Q: What does HSE give for LiAl(CO3)2 (space group I-42d)?
A: The calculated smallest valence-to-conduction band separation at the same k-point is 7.21 eV, the density ρ is 2.08 g/cc and the energy relative to competing phases is 116 meV per atom.